DFT results

S replacing Ru at the Σ9 (221) symmetric tilt boundary about [1-10] in CsCl-type RuAl, one solute atom per 0.80 nm² / DFT (PBEsol) (remark: not checked against measurements; the solute relaxes over 1 Å off that site) / E_seg at the most stable segregation site, relative to a substitutional site in bulk RuAl (negative if bound) -1.75 eV
Cl substituting for Ru at the RuAl(110)/Ta-terminated WC-type TaN(0001) coincidence interface, one solute atom per 1.51 nm², matched at 6:10 surface cells, rotated by 24.7°, TaN strained by 1.6% and -0.5% / RPBE (remark: not checked against measurements; an idealized interface, with no sites tried inside the TaN) / E_seg at the most stable segregation site, relative to a substitutional site in bulk RuAl (negative if bound) -0.56 eV
S substituting for Al at the coincidence interface of RuAl(110) with Si-terminated 3C-SiC(111), one solute atom per 1.64 nm², matched at 13:20 surface cells, rotated by 16.1°, SiC strained by 0.8% and -1.3% / DFT (PBEsol) (remark: not checked against measurements; an idealized interface, with no sites tried inside the SiC) / E_seg at the most stable segregation site, relative to a substitutional site in bulk RuAl (negative if bound) -0.89 eV
S substituting for Al at the coincidence interface of RuAl(110) with N-terminated TiN(111), substituting on the most open Al site, one solute atom per 1.64 nm², matched at 13:21 surface cells, rotated by 11.3°, TiN strained by 1.7% and -1.2% / r2SCAN meta-GGA (remark: not checked against measurements; an idealized interface, with no sites tried inside the TiN) / impurity segregation energy with respect to a substitutional lattice site in bulk RuAl (negative if bound) 0.36 eV
Ru substituting for Al at the coincidence interface of RuAl(110) with Ti(0001), one antisite atom per 1.26 nm², matched at 10:18 surface cells, rotated by 5.3°, Ti strained by -2.2% and -4.2% / DFT (PBEsol) (remark: not checked against measurements; an idealized interface, with no sites tried inside the Ti; a lower structure may exist; a lower, rearranged form isn't counted) / E_seg at the most stable segregation site, relative to a substitutional site in bulk RuAl (negative if bound) -0.89 eV
Cl substituting for Ru at the metastable form of the coincidence interface of RuAl(110) with O-terminated α-quartz SiO2(0001), substituting for Ru 0.7 Å from the interface plane, one solute atom per 1.26 nm², matched at 10:6 surface cells, rotated by 0°, SiO2 strained by 1.1% and -1% / r2SCAN meta-GGA (remark: not checked against measurements; an idealized interface, with no sites tried inside the SiO2; the partner has distorted; the clean interface may be only metastable; the host has moments that may be an artifact; the interface was relaxed in a higher electronic state; it has split into two defects; the solute relaxes over 1 Å off that site) / impurity segregation energy with respect to a substitutional lattice site in bulk RuAl (negative if bound) -5.38 eV